Calculated properties

[r²SCAN, from the Fermi surface] AuAl (space group Pnma): average plasma frequency = 6.62 eV
[DFT-r2SCAN] Ge5Se6 (space group C2/m, #12): mean atomic volume = 23 Å3/atom
[DFT-r2SCAN] KLiTe (space group P4/nmm, #129): enthalpy of formation = -1.3 eV/atom
[DFT-r2SCAN] BeIn2O4 (space group Pnma): theoretical bandgap energy = 2.4 eV
[DFT-r2SCAN] Hf2ZrGe2 (space group P4/mbm), (111) surface: surface energy γ = 1.9 J/m^2
[DFT-r2SCAN] Sc2Au (space group Pnma): enthalpy of formation = -0.7 eV/atom
[DFT-r2SCAN] CaGe4O9 (space group C2): theoretical smallest direct gap = 3.91 eV
[r²SCAN+rVV10] Y2Hf2O7 pyrochlore: enthalpy of formation = -3.9 eV/atom
[DFT-r2SCAN] BaTa2O6 (space group P-31m, #162): κ_L along the highest-κ direction at 300 K (r2SCAN, BTE) = 3.78 W/mK
[r²SCAN+rVV10] Ga3S(10-17) surface (space group R-3m, #166) (remark: perhaps lowered by a distortion): surface energy γ = 0.5 J/m^2
[r²SCAN, intrinsic part, bands filled at 300 K] Y3SbTe2 (space group Immm, #71): r2SCAN spin Hall conductivity with spin polarization parallel to the spin current = 15 ħ/e S/cm, spin Hall conductivity (r2SCAN) = -34 ħ/e S/cm
[DFT-r2SCAN] Zr4BN3 (space group R-3m, #166), spin-orbit: if heavy: α²F-weighted log-average phonon energy from r2SCAN, including any correction for SOC = 27.7 meV, defect-free London length λ_L calculated with r2SCAN, including the spin-orbit correction if any = 53 nm, intrinsic coherence length ξ_0 (r²SCAN, SOC-corrected where applicable) = 49 nm, superconducting gap variation across the Fermi surface (r2SCAN, SOC-corrected where applicable) = 77 %, λ_ep⟨(ħω)²⟩ in r²SCAN, including any correction for spin–orbit coupling = 1039 meV²
[DFT-r2SCAN] PuNbO4 (space group C2/c, #15): shear modulus = 57 GPa, Young's modulus (Y) = 149 GPa
[DFT-HSE06] Ag2HgSiTe2Se2 (space group C2): theoretical smallest direct gap = 1.01 eV
[r²SCAN+rVV10] CaHg2Se2S (space group Cmc21): shear modulus = 7 GPa, Young's modulus (Y) = 20 GPa
[r²SCAN+U, with HSE06's ε∞] Mn3WO6 (space group R-3, #148): highest zone-centre phonon wavenumber with the longitudinal-optical (LO) correction = 806 cm⁻¹